Simulation summary

r2SCAN+rVV10 run on Pm-3m Rb3AuO(100) on P63mc ZnO(11-20) finished: shortest nearest-neighbour distance across the interface = 1.84 Å